Within r2SCAN+rVV10, the (110) surface of Bi2F8Fe [C2/m, no. 12] (11.5 Å thick film) is found to have a surface energy of 0.66 J/m2.
Within r2SCAN, the (10-10) surface of MgCuSb [P63mc] (11.2 Å film) is found to have a surface energy of 0.94 J/m2.
The (11-20) surface of AlSc4Zn3 [R-3m, no. 166] (7.0 Å thick film) was studied in HSE12 (remark: doubtful: it includes the strain energy of another functional's geometry), where its surface energy equals 1.48 J/m2.
The (11-20) surface of AgC2Nb4Sn [P-6m2, no. 187] (7.9 Å thick film) was studied in HISS (remark: doubtful: it includes the strain energy of another functional's geometry), where its surface energy equals 2.26 J/m2.
Within r2SCAN+D3(BJ)-ATM, the (11-20) surface of CScSnZr [P-6m2, no. 187] (8.3 Å thick film) is found to have a surface energy of 2.05 J/m2.
The (110) surface of Pb7S3Se4 [C2/m, no. 12] (8.3 Å thick film) was studied in r2SCAN, where its surface energy equals 0.36 J/m2.
Within HISS, the (101) surface of Ti3FeRh2 [P4/mmm] (5.6 Å film) (remark: doubtful: it includes the strain energy of another functional's geometry) is found to have a surface energy of 2.72 J/m2.
The (110) surface of AuBiSr [F-43m, no. 216] (10.0 Å thick film) was studied in PET-OMat-S (machine-learned potential), where its surface energy equals 0.47 J/m2.
Within PBEsol, the (100) surface of CNaNpO5 [Pmn2_1, no. 31] (4.9 Å thick film) is found to have a surface energy of 0.70 J/m2.
The (111) surface of Ra2Sn [Fm-3m, no. 225] (14.7 Å thick film) was studied in HSEsol (remark: doubtful: it includes the strain energy of another functional's geometry), where its surface energy equals 0.32 J/m2.
The (100) surface of CuGaO4Sn2 [C2/m, no. 12] (5.6 Å thick film) was studied in HSE06, where its surface energy equals 0.18 J/m2.
The (10-10) surface of NiSnY [P-62m, no. 189] (18.7 Å thick film) was studied in r2SCAN+rVV10 (remark: doubtful: it includes the strain energy of another functional's geometry), where its surface energy equals 1.68 J/m2.
The (100) surface of KMnF3 (potassium manganese trifluoride) [P2_1/m, no. 11] (8.8 Å thick film) was studied in PET-OMat-S (machine-learned potential) (remark: not the ground state), where its surface energy equals 0.45 J/m2.
Within AM05, the (110) surface of La2Sr [I4/mmm, no. 139] (13.2 Å thick film) is found to have a surface energy of 0.79 J/m2.
The (010) surface of CuScSrTe3 [P2_1/m, no. 11] (10.5 Å thick film) was studied in r2SCAN+rVV10, where its surface energy equals 0.74 J/m2.
Within r2SCAN, the (110) surface of Al5NiRh2Ru2 [P4mm, no. 99] (4.2 Å thick film) is found to have a surface energy of 2.35 J/m2.
Within r2SCAN, the (11-20) surface of OSc2Zr [P6_3/mmc, no. 194] (4.7 Å thick film) is found to have a surface energy of 1.53 J/m2.
The (100) surface of AlGa2Hf2 [Fdd2, no. 43] (11.6 Å thick film) was studied in r2SCAN+SOC (remark: doubtful: it includes the strain energy of another functional's geometry), where its surface energy equals 1.78 J/m2.
Within r2SCAN, the (0001) surface of Au3Ba4 [R-3m, no. 166] (9.1 Å thick film) is found to have a surface energy of 0.34 J/m2.
The (100) surface of RbCuF3 [I4/mcm] (5.9 Å film) was studied in PBEsol, where its surface energy equals 0.31 J/m2.
The (11-20) surface of CuKTe [P-6m2, no. 187] (19.7 Å thick film) was studied in r2SCAN, where its surface energy equals 0.38 J/m2.
Within HSE06, the (010) surface of Y2PdAuAl4 [Amm2] (10.9 Å film) (remark: doubtful: it includes the strain energy of another functional's geometry) is found to have a surface energy of 1.53 J/m2.
Within PBEsol, the (100) surface of Pt2ZnGa2 [P4/mbm] (13.9 Å film) is found to have a surface energy of 1.64 J/m2.
The (111) surface of Ga2NSc6 [Fm-3m, no. 225] (20.1 Å thick film) was studied in r2SCAN, where its surface energy equals 1.36 J/m2.